Simulation summary

[r²SCAN] hexagonal CaAu2Al (space group P63/mmc, no. 194): phonon-limited basal-plane resistivity at 300 K = 10.84 uOhm cm, c-axis resistivity due to electron-phonon scattering at 300 K = 39.16 uOhm cm, EPC constant λ = 0.389, mean free path of electrons at 300 K = 10.51 nm
[PBEsol] tetragonal ZrTiZn2Si4 (space group P4mm, no. 99), constrained to the ZrTiCu2Si4 lattice: phonon-limited basal-plane resistivity at 300 K = 32.12 uOhm cm, c-axis resistivity due to electron-phonon scattering at 300 K = 74.27 uOhm cm, EPC constant λ = 0.314, mean free path of electrons at 300 K = 6.834 nm
[PBEsol] Lu2CuAl3 (space group P3m1), on the lattice of Y2CuAl3: phonon-limited basal-plane resistivity at 300 K = 20.67 uOhm cm, c-axis resistivity due to electron-phonon scattering at 300 K = 107.9 uOhm cm, EPC constant λ = 0.241, mean free path of electrons at 300 K = 9.344 nm
[r²SCAN] tetragonal BaMgGa3 (space group I-4m2, no. 119): phonon-limited basal-plane resistivity at 300 K = 28.68 uOhm cm, c-axis resistivity due to electron-phonon scattering at 300 K = 50.86 uOhm cm, EPC constant λ = 0.533, mean free path of electrons at 300 K = 6.695 nm
[r²SCAN] hexagonal LuAgSn (space group P63mc, no. 186), constrained to the ScAgSn lattice: phonon-limited basal-plane resistivity at 300 K = 16.61 uOhm cm, c-axis resistivity due to electron-phonon scattering at 300 K = 48.44 uOhm cm, EPC constant λ = 0.092, mean free path of electrons at 300 K = 28.47 nm
[r²SCAN] tetragonal Pt2AgCu (space group P4mm, no. 99): phonon-limited basal-plane resistivity at 300 K = 6.338 uOhm cm, c-axis resistivity due to electron-phonon scattering at 300 K = 10.20 uOhm cm, EPC constant λ = 0.244, mean free path of electrons at 300 K = 14.07 nm
[PBEsol] HfTi2ZrN4 (space group P3m1), on the lattice of HfTi2MoN4: phonon-limited basal-plane resistivity at 300 K = 28.55 uOhm cm, c-axis resistivity due to electron-phonon scattering at 300 K = 10.13 uOhm cm, EPC constant λ = 0.383, mean free path of electrons at 300 K = 7.457 nm
[PBEsol] tetragonal HfVSi (space group P4/nmm, no. 129): phonon-limited basal-plane resistivity at 300 K = 14.02 uOhm cm, c-axis resistivity due to electron-phonon scattering at 300 K = 30.16 uOhm cm, EPC constant λ = 0.227, mean free path of electrons at 300 K = 9.838 nm
[r²SCAN] BaGa4Ge3 (space group P4/mmm): phonon-limited basal-plane resistivity at 300 K = 12.65 uOhm cm, c-axis resistivity due to electron-phonon scattering at 300 K = 98.11 uOhm cm, EPC constant λ = 0.528, mean free path of electrons at 300 K = 8.636 nm
[r²SCAN] tetragonal W2GeSi3 (space group P4mm, no. 99): phonon-limited basal-plane resistivity at 300 K = 15.10 uOhm cm, c-axis resistivity due to electron-phonon scattering at 300 K = 10.21 uOhm cm, EPC constant λ = 0.093, mean free path of electrons at 300 K = 40.97 nm
[r²SCAN] Pd3Cu (space group P63/mmc): phonon-limited basal-plane resistivity at 300 K = 9.581 uOhm cm, c-axis resistivity due to electron-phonon scattering at 300 K = 22.09 uOhm cm, EPC constant λ = 0.333, mean free path of electrons at 300 K = 9.835 nm
[PBEsol] tetragonal ScTiAuGa (space group P4mm, no. 99), constrained to the ScTiIrGa lattice: phonon-limited basal-plane resistivity at 300 K = 32.34 uOhm cm, c-axis resistivity due to electron-phonon scattering at 300 K = 50.90 uOhm cm, EPC constant λ = 0.422, mean free path of electrons at 300 K = 3.555 nm
[r²SCAN] tetragonal HfNbCu2Si4 (space group P4mm, no. 99): phonon-limited basal-plane resistivity at 300 K = 14.74 uOhm cm, c-axis resistivity due to electron-phonon scattering at 300 K = 70.69 uOhm cm, EPC constant λ = 0.193, mean free path of electrons at 300 K = 17.04 nm
[r²SCAN] rhombohedral Pt3Pd5 (space group R-3m, no. 166), constrained to the Pt3Ag5 lattice: phonon-limited basal-plane resistivity at 300 K = 19.17 uOhm cm, c-axis resistivity due to electron-phonon scattering at 300 K = 22.16 uOhm cm, EPC constant λ = 0.578, mean free path of electrons at 300 K = 3.813 nm
[r²SCAN] tetragonal Ti3Ni (space group P4/mmm, no. 123): phonon-limited basal-plane resistivity at 300 K = 54.33 uOhm cm, c-axis resistivity due to electron-phonon scattering at 300 K = 74.65 uOhm cm, mean free path of electrons at 300 K = 2.088 nm
[PBEsol] rhombohedral RhIr2Al4 (space group R-3m, no. 166), constrained to the RhCo2Al4 lattice: phonon-limited basal-plane resistivity at 300 K = 8.241 uOhm cm, c-axis resistivity due to electron-phonon scattering at 300 K = 18.29 uOhm cm, EPC constant λ = 0.357, mean free path of electrons at 300 K = 12.38 nm
[r²SCAN] hexagonal BaPtSb (space group P-6m2, no. 187): phonon-limited basal-plane resistivity at 300 K = 30.38 uOhm cm, c-axis resistivity due to electron-phonon scattering at 300 K = 353.9 uOhm cm, EPC constant λ = 0.675, mean free path of electrons at 300 K = 4.303 nm
[r²SCAN] tetragonal LaRuRh2B (space group P4/mmm, no. 123), constrained to the ScRuRh2B lattice: phonon-limited basal-plane resistivity at 300 K = 14.42 uOhm cm, c-axis resistivity due to electron-phonon scattering at 300 K = 11.67 uOhm cm, EPC constant λ = 0.352, mean free path of electrons at 300 K = 11.78 nm
[PBEsol] LaNi2As2 (space group P-3m1), on the lattice of SrNi2As2: phonon-limited basal-plane resistivity at 300 K = 21.29 uOhm cm, c-axis resistivity due to electron-phonon scattering at 300 K = 23.60 uOhm cm, EPC constant λ = 0.300, mean free path of electrons at 300 K = 7.144 nm
[r²SCAN] tetragonal ZrHf2Ru3 (space group P4/mmm, no. 123), constrained to the ZrTi2Ru3 lattice: phonon-limited basal-plane resistivity at 300 K = 4.378 uOhm cm, c-axis resistivity due to electron-phonon scattering at 300 K = 5.003 uOhm cm, EPC constant λ = 0.139, mean free path of electrons at 300 K = 43.36 nm
[r²SCAN] trigonal NiTeSe (space group P3m1, no. 156): phonon-limited basal-plane resistivity at 300 K = 23.00 uOhm cm, c-axis resistivity due to electron-phonon scattering at 300 K = 26.01 uOhm cm, EPC constant λ = 0.380, mean free path of electrons at 300 K = 7.616 nm
[PBEsol] rhombohedral BaPdAlGa (space group R3m, no. 160) (remark: doubtful): phonon-limited basal-plane resistivity at 300 K = 70.38 uOhm cm, c-axis resistivity due to electron-phonon scattering at 300 K = 227.2 uOhm cm, EPC constant λ = 1.949, mean free path of electrons at 300 K = 2.435 nm
[r²SCAN] trigonal Ta2Nb2CN (space group P-3m1, no. 164): phonon-limited basal-plane resistivity at 300 K = 21.28 uOhm cm, c-axis resistivity due to electron-phonon scattering at 300 K = 15.14 uOhm cm, EPC constant λ = 0.455, mean free path of electrons at 300 K = 6.882 nm
[r²SCAN] hexagonal TiAu5 (space group P-62m, no. 189), constrained to the ScAu5 lattice: phonon-limited basal-plane resistivity at 300 K = 39.63 uOhm cm, c-axis resistivity due to electron-phonon scattering at 300 K = 37.32 uOhm cm, EPC constant λ = 0.778, mean free path of electrons at 300 K = 3.764 nm